AuRh2La4 (I-42d) by r2SCAN meta-GGA → ρ_calc 8.35 g/cm3, formation energy with respect to competing phases 8 meV/atom, cohesion energy 5.04 eV atom⁻¹, DOS(EF) 0.95 per eV per atom
GaN/a-Ga0.8Ge0.2O1.6 interface by r2SCAN meta-GGA (remark: a learned potential made the glass) → dielectric layer mass density 4.74 g/cm3, ε_inf (insulator) 3.23
monoclinic V2O5(001) on top of orthorhombic Mg2SiO4(101) by r2SCAN+rVV10 → work of separation per unit area 0.657 J m-2, d_min (film–substrate) 1.96 Å, interfacial dipole energy 1.79 eV
P6422 TaSi2(0001) on F-43m CdSe(110) by r2SCAN+rVV10 → d_min (film–substrate) 2.39 Å, interfacial dipole energy -0.277 eV